1. OH-terminated α-cristobalite SiO2(101) (4.9 single silanols/nm²), etch step (*O)2(*S)SiF + HF(g) → (*O)(*S)SiF2 + *OH (HF breaking the Si-O back bond; S in place of one of the site's O neighbours), surface unit cell of 1.63 nm²: r2SCAN+rVV10 (remark: not checked against measurements) adsorption energy before reaction (negative if bound) -0.73 eV, reaction energy (from the separated reactants to the product) 0.03 eV, reaction energy (from the separated reactants to the product, at the best site found) -0.34 eV